Simulation summary

a-SiO2 on a-InGaZnO4 (model 2), O vacancy with added N (charge +1; 2.2 Å into the amorphous InGaZnO4 from the interface; nearest its centre are N at 0.0 Å, O at 1.4 Å and Ga at 1.9 Å) in a stack by PBEsol on HSE06 geometries (remark: atoms' shifts narrowly missed their lab check; one small model of the interface; includes a wider rearrangement of the stack; atoms move off their sites) => defect-induced Ga 2p core-level binding-energy shift without final-state effects, for an individual atom 3.0 Å from the defect centre 0.41 eV, initial-state contribution to the defect-induced O 1s binding-energy shift ΔE_B, averaged over 2 atoms at a distance of 3.1 Å from the defect center 0.30 eV, initial-state O 1s BE shift due to the defect for the atom with the 3rd highest of 3 distinct values 3.2 Å from its center -0.22 eV, defect-induced initial-state O 1s binding-energy shift for one atom 3.2 Å from the defect center (2nd highest value among 3 site types at that distance) 0.20 eV, defect-induced O 1s core-level binding energy shift (initial-state approximation, single atom at 3.2 Å from the defect centre, highest-valued of 3 groups there) 0.36 eV, defect-induced In 3d core-level binding-energy shift without final-state effects, for an individual atom 3.3 Å from the defect centre -0.31 eV
(1-100) GaN capped with SiO2, Ga dangling bond (backed by three N) (charge 0; spin moment 1 μB; 0.7 Å into the GaN from the interface; nearest its centre are Ga at 0.0 Å, N at 2.0 Å and N at 2.0 Å) in a stack by PBEsol on HSE06 geometries (remark: atoms' shifts narrowly missed their lab check; one small model of the interface) => defect-induced Ga 2p core-level binding-energy shift without final-state effects, for an individual atom 0.0 Å from the defect centre 0.19 eV, defect-induced N 1s XPS binding energy shift in the initial-state approximation, averaged over the 2 atoms forming the lower-valued of 2 sets located 2.0 Å from the center of the defect 0.01 eV, defect-induced initial-state N 1s binding-energy shift for one atom 2.0 Å from the defect center (higher-valued of 2 site types at that distance) 0.14 eV, defect-induced O 1s core-level binding-energy shift without final-state effects, for an individual atom 3.0 Å from the defect centre 0.18 eV, defect-induced Si 2p core-level binding-energy shift without final-state effects, for an individual atom 3.0 Å from the defect centre 0.05 eV, initial-state contribution to the defect-induced Ga 2p binding-energy shift ΔE_B, averaged over 6 atoms at a distance of 3.2 Å from the defect center 0.01 eV